Computed values

crystal & symmetry & functional & remark & mixing energy relative to Sc4C3 and Sc4Si3 in the I-43d structure [meV per atom] \\
\hline
Sc8Si5C & I-4, No. 82 & DFT (r2SCAN) & doubtful: the cell and its end members may not have kept one structure & 81.66 \\